Calculated properties

Formula & Space group & Functional & Remark & ΔE_mix vs. Pnma CuPSe and Pnma AgPSe [meV per atom] \\
\hline
AgCuP₂Se₂ & Pmc2₁, orthorhombic & r2SCAN-L & doubtful: it includes the strain energy of another functional's geometry & 20.11 \\